dehydrated surface of amorphous SiO2 bearing strained, exposed Si centers and 1.4 free OH groups per square nanometer, reaction O-H* + SiHCl3 → O-SiHCl2* + HCl, 1.45 nm² of surface per supercell by optB88-vdW//r2SCAN+rVV10 (remark: r2SCAN+rVV10 missed its lab check on barriers; a higher saddle may lie on the way; one patch of a glass that a learned potential made; the slab has a lower form) -> activation energy from the adsorbed state 0.95 eV, saddle-point energy relative to the isolated reactants 0.22 eV
AlN(10-10), with one NH2 on each top Al and one H on each top N, after replacing 6.5 NH2 per nm² by Cl, periodic surface cell, 0.93 nm² in area by r2SCAN+rVV10 -> VBM of the upper half of the slab vs. vacuum -7.04 eV, CBM of the slab's upper half vs. vacuum -2.94 eV
amorphous InGaZnO4, Zn atom (bonded to 5 O; 3.61 Å from the defect) at interstitial H (charge -1; as H on metal; nearest metals Zn at 1.7 Å, In at 1.9 Å, Zn at 2.4 Å, In at 3.1 Å and Ga at 3.5 Å) by DFT (r2SCAN) (remark: not checked against measurements; a learned potential made the glass; usually not the lowest form at this charge; without the cell's charged background, about 0.2 eV higher per unit of positive charge; with the core hole its sign may differ) -> Zn 1s binding energy shift in the initial-state approximation, relative to the Zn mean in the pristine film -0.28 eV, defect-induced initial-state shift in the Zn 1s binding energy of the same atom -0.12 eV
gas-phase dissociative ionization e⁻ + SiH3(OtBu) → SiH2(OtBu) + H⁺ + 2 e⁻ by PBE0-D3(BJ)//ωB97X-D3(BJ) (remark: not checked against measurements) -> 0 K thermochemical limit for the reaction 17.33 eV
zinc-blende GeSi, Au-on-Ge substitution by hybrid DFT (HSE06) (remark: spin-orbit coupling matters here, and is left out; less sure for a partly filled d or f shell; a charge may not be stable) -> charge-state transition level (1−/2−) referenced to the VBM 0.94 eV, charge-state transition level (1−/2−) under the CBM 0.16 eV
a-Zr2Al2O7, reaction Al-O + HF → Al-F + H-O of one molecule with one Al-O bond, for one 1.75 Å Al–O bond chosen for a low-energy transition state, attacked Al bonded to 4 O, leaving O bonded to 2 Al and 1 Zr at 108° and 112° to that bond by PBE0-D3(BJ) on r2SCAN+rVV10 geometries (remark: a learned potential made the glass; the molecule falls apart with no barrier; the attacked bond doesn't fully break) -> calculated zone-center band gap of the reacted supercell 6.20 eV
diamond cubic silicon, I substitutional, +1 charge state, 1 × 10²⁰ defects per cm³, excluding phonon scattering by free carriers by PBEsol (partly with r2SCAN force constants) + T-matrix and Boltzmann transport (remark: the same calculation in r2SCAN missed its lab check on dopants that give free carriers; rough, as its electronic state depends on the k-points) -> lattice thermal conductivity κL at room temperature for a boundary mean free path of 20 nm 10.9 W/(m·K), lattice thermal conductivity κL at room temperature for a boundary mean free path of 100 nm 18.3 W/(m·K), lattice thermal conductivity κL at room temperature for a boundary mean free path of 1000 nm 25.2 W/(m·K)
reaction Ni(tmeda)Cl2* + SiCl3* → Ni(tmeda)Cl* + SiCl4* on Ni/Si-terminated NiSi(111), tmeda: tetramethylethylenediamine by harmonic transition-state theory on RPBE//rev-vdW-DF2 (remark: the path may rise further; only an estimate, as no saddle converged) -> log10 of the forward rate constant in s⁻¹ at 200 °C, per site at unit coverages 2.7, log10 of the forward rate constant in s⁻¹ at 300 °C, per site at unit coverages 4.2, log10 of the forward rate constant in s⁻¹ at 400 °C, per site at unit coverages 5.3, log10 of the reverse rate constant in s⁻¹ at 300 °C, per site at unit coverages 0.7
gaseous BCl2(NEtMe)⁺, doublet, cation of: dichloro(ethylmethylamino)borane by ωB97X-D3(BJ) -> zero point energy (ZPE) 3.207 eV
gas-phase reaction Co(MeCp)2 + HF → Co(MeCp)F + MeCpH by PBE0-D3(BJ) (remark: not checked against measurements; a ground state's spin is unsure) -> reaction enthalpy at 298 K 57.7 kJ/mol, ΔrS(298 K, 1 bar) 73 J/(mol K)
CNH2 adsorbed on the Rh(111) surface by optB88-vdW//rev-vdW-DF2 (remark: the same calculation in rev-vdW-DF2 missed its lab check) -> energy of formation from CH4(g), NH3(g) and H2(g) 0.64 eV
amorphous indium zinc oxide (5:1 In:Zn) with one O replaced by N, on O site, pre-defect bond distances 2.07 Å to Zn and 2.16/2.19/2.33 Å to In by DFT (r2SCAN) (remark: a learned potential made the glass; not checked against measurements, and a related check on crystals missed; a single hole may be bound too weakly; one site in one model; includes a lasting rearrangement of the glass) -> charge-state transition level (1+/0) under the CBM -0.07 eV, charge-state transition level (1+/0) referenced to the VBM 1.02 eV
ion-pair production in the gas phase (e + CrOBr3 → CrBr3⁺ + O⁻ + e) by ωB97M-V//ωB97X-D3(BJ) (remark: not checked against measurements; unsure, as CCSD(T) disagrees; a ground state's spin is unsure; spin-contaminated) -> 0 K thermochemical limit for the reaction 12.16 eV
Al2Y (space group #227), randomly distributed Y vacancies, 5.9 defects per 100 lattice sites, i.e. 18% of the Y sublattice by LDA on PBEsol geometries -> DOS at EF 0.51 states/(eV atom)
HCN* → CH* + N* on the Si-terminated CoSi2(111) surface by rev-vdW-DF2 (remark: this method missed its lab check) -> reaction barrier measured from the adsorbed reactant 2.03 eV, Ea,app (from the gas-phase reactant) 0.67 eV
clean anatase TiO2(101) surface, ordered monolayer of the thiol C12H26S (R-SH → RS* + H*, R = dodecyl, H* on a surface anion), 5.17 molecules/nm², 2 per cell by rev-vdW-DF2 (remark: not checked against measurements; protons moved, so the layer isn't quite the equation's product) -> energy of reaction per attached molecule starting from the unfunctionalised substrate and the gas (negative if downhill) -1.66 eV, ΔE_rxn per unit area (vs uncoated surface + gas, negative if exothermic) -8.6 eV/nm²